Q: What does B3LYP-D4/C-PCM give for the aqueous cleavage of the Ge-Ge bond of GeH(GeH3)2-GeH3 (a cluster model of germanium) by F⁻ with NH4⁺ (direct mechanism with no adduct intermediate, 3 additional explicit waters, preformed etchant complex at 1 mol/L) (remark: this method missed its lab check; ωB97M-V's barriers for Ge and SiGe are far above those from measured etch rates)?
A: The Gibbs energy rise at 25 °C (between the two points that set ωB97M-V's barrier) is 165.4 kJ/mol.

Task: estimate the DFT-r2SCAN result for Cu_i at the (10-11) twin boundary in WC-type TaN (most stable solute configuration, Γ = 1/0.90 atoms/nm²).
Answer: shortest Cu-N distance from the solute 1.92 Å, shortest Cu-Ta distance from the solute 2.34 Å, Bader charge of the Cu solute -0.41 e, Hirshfeld magnetic moment of the Cu solute 0.00 μB and Voronoi volume of the Cu solute 9.7 Å³

Task: estimate the HSE06 ΔSCF on r2SCAN+rVV10 geometries result for an N atom (in C4H12NO3Si; bonded to 2 C and Si; accepting an H bond from O) of the adsorbed product of the step O-SiH2(NEt2)* + O3 → O-SiH(NEt2)(OOOH)* (earlier: SiH2(NEt2)2 binds at O-H and loses NEt2 as HNEt2) on α-cristobalite SiO2(101) with 4.9 single silanols per nm² (coverage 0.61 per nm²) (remark: its lab check passed, but had no case like this; the product may have lower forms).
Answer: core-level N 1s binding energy (from the vacuum level of the adsorbate-free surface, calibrated to one measured line) 404.45 eV

Task: estimate the optB88-vdW//rev-vdW-DF2 result for the reaction Ru(dmbd)(CO)3* + O* → Ru(CH3C(CH2)C(CH2)CH2)(CO)3* + OH* on Ru(10-15) precovered with 5.9 O per nm² (1.69 nm² cell, dmbd: 2,3-dimethylbutadiene) (remark: the same calculation in rev-vdW-DF2 missed its lab check on clean surfaces' barriers; the search may have missed a lower arrangement of the layer; the clean surface was searched harder than the layer; it binds differently on the clean surface; the clean surface's cell may differ in width).
Answer: energy of the transition state less that on the clean surface, both relative to the gas 2.20 eV

Q: What does transition-state theory on r2SCAN+rVV10 give for the reaction Al(CH3)2* → AlCH3* + CH3* (decomposition of an adsorbed fragment; the group's CH3 moves to a surface Ga atom that is bonded to its site, and its Al atom bonds to a surface As atom that is two bonds from its site) at two bonded surface atoms (Ga-CH3 and As-Al(CH3)2) on otherwise clean GaAs(110) (1.35 nm² cell) (remark: this method missed its lab check on barriers; the surface rearranged as it relaxed)?
A: The log10 of the rate constant of crossing the barrier in s⁻¹ (from the start of the path, 400 °C) is 8.3, the log10 of the rate constant of crossing the barrier in s⁻¹ (from the start of the path, 550 °C) is 9.0 and the log10 of the rate constant of crossing the barrier in s⁻¹ (from the start of the path, 700 °C) is 9.5.

Task: estimate the r2SCAN with half a core hole result for an O atom (of a hydroxyl; neighbours Ga at 1.87 Å (which has 4 O), In at 2.25 Å (6 O); H at 0.971 Å; 0.97 Å from the defect) at interstitial H (charge +1; as a hydroxyl; nearest metals Ga at 2.3 Å, In at 2.8 Å, Ga at 3.0 Å, Zn at 3.1 Å and Ga at 3.2 Å) in a-InGaZnO (In:Ga:Zn = 1:4:1) (smeared by 1 eV, energy axis anchored to the peak position measured for ZnO) (remark: such values missed their lab check; a learned potential made the glass; includes a lasting rearrangement of the glass).
Answer: onset of the O K-edge absorption (where the cross-section reaches 0.25 Mb) 534.23 eV, centroid of the O K-edge absorption (over 528 to 548 eV) 539.87 eV, peak energy of the O K-edge absorption (1st of 2 peaks) 537.6 eV and peak energy of the O K-edge absorption (2nd of 2 peaks) 539.4 eV

Q: What does DFT-r2SCAN give for SiC in No. 186 (B4 structure, tensile axis ∥ [10-10], uniaxial stress state) (remark: not checked against measurements)?
A: The engineering tensile strain at the peak stress is 17.5 %.

Q: What does DFT-r2SCAN give for an O atom (bonded to 1 In, 1 Ga and 1 Zn; 2.70 Å from the defect) at an O vacancy holding two H (charge 0; as two H on metals; the missing O was bonded to 1 In, 1 Ga and 2 Zn; nearest metals Ga at 1.8 Å, Zn at 2.1 Å, In at 2.4 Å, Zn at 2.6 Å and Ga at 3.3 Å) in amorphous In-Ga-Zn oxide (In:Ga:Zn = 1:1:4) (remark: such values missed their lab check; a learned potential made the glass)?
A: The quadrupole coupling C_Q of ¹⁷O is 4.13 MHz and the field-gradient asymmetry η is 0.48.

Task: estimate the PBEsol on HSE06 geometries result for a Mg-for-Al substitution neighboring a S-for-N substitution in w-AlN (charge +1, spin 1/2, about Cs symmetry, nucleus: S with 3 Al at 2.19 to 2.22 Å and 1 Mg at 2.35 Å, part of the defect, 3.16 Å from the atom with the most spin) (remark: the isotropic part lacks core polarization).
Answer: isotropic ³³S hyperfine coupling a 5.94 MHz and axial ³³S hyperfine coupling b (A∥ = a + 2b) 6.67 MHz

Task: estimate the DFT-r2SCAN result for a Cd-for-Mg substitution in MgO in No. 225 (net magnetization 1 μB (q = +1), 0 μB (q = 0)) (remark: one charge would lose its carrier to a band).
Answer: mass-weighted displacement ΔQ between the charge states (+1/0) 0.70 amu^½ Å and largest displacement of an atom between the charge states (+1/0) 0.07 Å

Q: What does harmonic transition-state theory on RPBE//rev-vdW-DF2 give for the reaction IrF6* → IrF5* + F* on Al/Ir-terminated IrAl(110) precovered with 2.9 CH3CH(CH2)CH3 per nm² (1.02 nm² cell) (remark: may be too fast, as any rise to the separated fragments isn't counted)?
A: The log10 of the forward rate constant in s⁻¹ (200 °C) is 11.1, the log10 of the forward rate constant in s⁻¹ (300 °C) is 11.4 and the log10 of the forward rate constant in s⁻¹ (400 °C) is 11.6.

Q: What does DFT-r2SCAN give for an O atom (bonded to 3 In; 3.73 Å from the defect) at interstitial H (charge -1; as a hydroxyl; nearest metals In at 2.5 Å, In at 2.6 Å, In at 2.6 Å, In at 2.8 Å and In at 2.9 Å) in amorphous In-Zn oxide (In:Zn = 5:1) (remark: such values missed their lab check; a learned potential made the glass; it may ionize in a larger cell; metals trap two of the electrons, and in HSE06 such forms are almost never as stable as charge +1)?
A: The quadrupole coupling C_Q of ¹⁷O is 4.24 MHz and the field-gradient asymmetry η is 0.67.

Task: estimate the r2SCAN ΔSCF on r2SCAN+rVV10 geometries result for a surface Cu atom (bonded to 9 Cu, and to C of the adsorbate; level with the adsorbate-free surface's top heavy atom; one of 3 alike) beside intact adsorbed C2H5 on uncovered (111) face of copper (1.14 nm⁻² coverage).
Answer: core-level Cu 2p3/2 binding energy (from the Fermi level, calibrated to one measured line) 932.62 eV, core-level Cu 2p3/2 binding-energy shift (relative to the substrate's own line) -0.18 eV, initial-state part of the Cu 2p3/2 shift (relative to the substrate's own line) -0.19 eV and final-state (screening) part of the Cu 2p3/2 shift (relative to the substrate's own line) 0.01 eV

Q: What does rev-vdW-DF2 give for the splitting of CHCHCCHCHCC* into CHCHCCHCH* and C2* on the NiAl(100) surface with aluminum as the outermost layer (remark: not checked against measurements)?
A: The reaction energy (each species adsorbed separately) is -0.25 eV.

Q: What does LC-ωPBE-D3(BJ)/SMD//B3LYP-D4 give for the aqueous oxidation of the Si-Si bond of Si(NH2)3-SiH3 (a cluster model of silicon-rich nitride) by H2O2 (3 extra explicit H2O, [etchant] = 1 M, multistep oxidation pathway) (remark: this method missed its lab check; the change with temperature is unreliable)?
A: The log10 of the Eyring rate per bond in s⁻¹ (80 °C, 1 mol/L of etchant) is 3.1.

Q: What does rev-vdW-DF2 give for atomic P on the TiN(100) surface (1.4 P/nm², most stable site)?
A: The height of P above the clean surface's top atoms is 1.58 Å, the distance from P to the nearest N is 1.75 Å and the Bader charge of P is -0.05 e.